DFT results

crystal, system, method, remark, core-level C 1s binding-energy shift (relative to C bonded to 3 H and N in gaseous Hf(NEtMe)4) [eV]
(101) surface of α-cristobalite SiO2 with a single-silanol density of 4.9 nm⁻², "C atom (in C12H34HfN4; bonded to 3 H and N; C-N 1.45 Å) of reacted Hf(NEtMe)4 (turned into C12H34HfN4 (with H2 from the slab, on O)), adsorbed at an areal density of 0.61/nm²", PBEsol ΔSCF on r2SCAN+rVV10 geometries, not checked against measurements; other products may be lower, 1.32